Calculated properties

compound, space group, system, theory, remark, result, measured
C3 Hf1 Nb1 Ta1, P3m1, -, HSEsol, -, density of states within about 0.4 eV of the Fermi level 0.325 states/eV per atom, -
Ir2In5, C2/c, "(001) surface, 11.4 Å film", r2SCAN+SOC, -, density of states within about 0.2 eV of the Fermi level 0.343 states/eV per atom, -
Se2 Ta1 Te2 Zr1, P-3m1, "niobium substitutional on tantalum, 25% Nb doping", optB88-vdW, -, density of states within about 0.4 eV of the Fermi level 0.404 states/eV per atom, -
Ag1 La1 Pt4, F-43m, "zinc substitutional on silver, 1 of 8 replaced", r2SCAN, -, lattice constant a 7.634 Å; mean distance from the doped site to its 16 nearest neighbours 3.192 Å; change in volume per atom -0.117 %, -
B2 Ba2 Ca1 S4 Se2, P-1, -, HSE06, -, formation energy -1.4 eV per atom, -
Lu2TiO5, C2/c, "neutral Ti vacancy, 32-atom cell, from the pure elements", r2SCAN, doubtful: the cell's symmetry or starting geometry may have kept it from a lower structure, formation energy 15.9 eV, -
Mg2ZrPt9, P4/mmm, "Ni substituting for Pt (site 1 of 4), 1 in 18", PBEsol, -, substitution energy 0.6 eV, -
Nb2 Ru3 Ti1, P4/mmm, -, HSE06, -, density of states within about 0.4 eV of the Fermi level 0.726 states/eV per atom, -
Pu1 Rh3, Pm-3m, -, PBEsol, -, theoretical band gap 0.0 eV, "band gap 0 eV (AuCu3 type, metallic, no gap)"
Br6 Li1 Rb2 Rh1, P-3m1, "(11-20) surface, d_slab = 7.3 Å", HSE06, -, ionization energy 6.8 eV, -
Au1 Ga3 Sc2, P3m1, "neutral gold vacancy, relative to the pure elements, supercell of 36 atoms", HSE06, doubtful: it includes the strain energy of another functional's geometry, formation energy 2.6 eV, -
Al3 Ga2 P5, Cm, -, MACE-MPA-0 (machine-learned potential), -, formation energy -0.5 eV per atom, -
In4GeS3, Pmmn, "(001) surface, 8.5 Å film", r2SCAN, -, mean distance to the nearest neighbour 2.638 Å; distance between the film's outermost nuclei 6.811 Å; shortest distance between two atoms 2.575 Å, -
Ca1 Ge1 O6 Se1, P312, "(11-20) surface, d_slab = 4.9 Å", PBEsol, -, theoretical band gap 2.5 eV, -
nickel metavanadate, C2/c, "(001) surface, d_slab = 5.3 Å", r2SCAN+rVV10, doubtful: it includes the strain energy of another functional's geometry, surface energy 0.9 J/m², -
As3 S2 Te1 Y6, C2/m, "neutral arsenic vacancy (site 2 of 2), relative to the pure elements, supercell of 36 atoms", LDA, doubtful: it includes the strain energy of another functional's geometry, formation energy 4.1 eV, -
Mo2 S5 Te1 W1, -, "neutral sulfur vacancy (site 2 of 5) in a sheet, 27 atoms/cell", HISS, doubtful, ionization energy 5.4 eV, -
Ge1 Te4 Y5, -, "slab cut parallel to the (001) plane, approx. thickness 9 Å, Lu instead of the outermost Y", HSE06, -, work function 3.0 eV, -
Au1 La1 Zn2, Cmcm, "(001) surface, d_slab = 10.1 Å", r2SCAN+D3(BJ)-ATM, -, density of states within about 0.2 eV of the Fermi level 0.711 states/eV per atom, -
Mg2Pt3Al, Cmmm, -, HSE06, doubtful: it includes the strain energy of another functional's geometry, formation energy -1.1 eV per atom, -
Br6 Na3 Sc1, P-31c, "(0001) surface, d_slab = 6.5 Å", HSE06, -, electron affinity 2.2 eV, -
Cd3ZnSe3Te, Cm, -, HISS, -, theoretical smallest direct gap 1.666 eV, -
Zr3GeSi, Cmmm, -, r2SCAN, -, lattice constant a 10.11 Å; lattice constant b 10.14 Å; lattice constant c 3.729 Å; density 6.509 g/cm³; mean distance to the nearest neighbour 2.683 Å; mean distance from Ge to its 9 nearest neighbours 2.809 Å, -
zircon-type gadolinium vanadate, -, "silicon substitutional on vanadium, 1 of 6 replaced", r2SCAN, -, net spin moment of the cell 41 μB; largest spin moment on one atom 6.933 μB, -